NiCo₆Al (space group P4/mmm)
functional: DFT-PBEsol
net magnetic moment μ: 1.14 μB per atom